First-principles data

compound & system & method & remark & segregation energy from the same sort of site in bulk Al3Sc (negative if bound) (most stable site) [eV] \\
\hline
Ta on the Al site at the Σ11 (113)[1-10] symmetric tilt GB in L1_2 Al$_{3}$Sc & number of solute atoms per unit GB area = 0.9 nm⁻² & RPBE & not checked against measurements & -0.24 \\